DFT results

EuIrP (P213) by r²SCAN → dω/dP of the highest-frequency phonon 5.2 cm-1/GPa, Gruneisen parameter of the highest phonon mode 1.42, minimum of −∂ln ω$_{i}$/∂ln V over modes with ω$_{i}$ ≥ 50 cm-1 0.2, K$_{0}$ 117 GPa